First-principles data

LiAuSe₂ [C2/m] was studied in r2SCAN+rVV10, where its net magnetization equals 0.0 μB/atom.
LaAg5In2 [Pnma] was studied in r2SCAN meta-GGA, where its net magnetization equals 0.0 μB/atom.
Within r2SCAN+rVV10, Mg₅Se₃S₂ [P1̄] is found to have a net magnetization of 0.0 μB/atom.
Within r2SCAN+rVV10, CuRu2OI6 [P2/m] (remark: the magnetic order is undecided) is found to have a net magnetization of 0.1 μB/atom.
Ni₄Pd₃Cu [P4/mmm] was studied in r2SCAN meta-GGA (remark: the magnetic order is undecided), where its net magnetization equals 0.5 μB/atom.
Within HSE06+D3, InVTe₃ [P2₁/m] (remark: the magnetic order is undecided) is found to have a net magnetization of 0.4 μB/atom.
Cs₃AuSn₄ [P4̄m2] was studied in r2SCAN meta-GGA, where its net magnetization equals 0.0 μB/atom.
Within r2SCAN+rVV10, Ge₂TeS₆ [Cc] is found to have a net magnetization of 0.0 μB/atom.